## m-hafnium(IV) oxide, lanthanum dopant on a hafnium site neighboring a carbon dopant on an oxygen site (La_Hf–C_O), charge 0, spin 1/2, on the O site with 4 Hf at a mean 2.20 Å, about C1 symmetry, nucleus: O with 1 C at 1.40 Å and 3 Hf at 2.21 to 2.38 Å, 1.4 Å from the atom with the most spin
PBEsol on HSE06 geometries results
¹⁷O isotropic hyperfine coupling constant: -9.62 MHz
anisotropic ¹⁷O hyperfine coupling constant b (A∥ = a + 2b): -31.7 MHz
¹⁷O quadrupole coupling constant: -6.59 MHz
Voronoi atomic spin population ρ: 0.189 electrons

## α-aluminum(III) oxide, iridium dopant on an aluminum site (Ir_Al), charge -1, spin 1/2, about C1 symmetry, nucleus: O with 3 Al at 1.82 to 2.01 Å and 1 Ir at 2.08 Å, 2.08 Å from the atom with the most spin
r2SCAN on HSE06 geometries results
remark: in a test radical the isotropic part was over 25% off the all-electron value
¹⁷O isotropic hyperfine coupling constant: -8.87 MHz
anisotropic ¹⁷O hyperfine coupling constant b (A∥ = a + 2b): -1.69 MHz

## monoclinic ZrO2 [P21/c], La on Zr's site next to La on Zr's site, charge -1, spin 1/2, about C1 symmetry, nucleus: O with 2 Zr at 2.09 to 2.15 Å and 2 La at 2.39 to 2.40 Å, 2.52 Å from the atom with the most spin
PBEsol on HSE06 geometries results
remark: this charge is never the stable one
¹⁷O isotropic hyperfine coupling constant: -5.05 MHz
anisotropic ¹⁷O hyperfine coupling constant b (A∥ = a + 2b): -11.6 MHz
Voronoi atomic spin population ρ: 0.072 electrons